DFT results

Hg2CdS3 (C2)
functional: DFT (r2SCAN)
average volume per atom: 24.4 Å³ per atom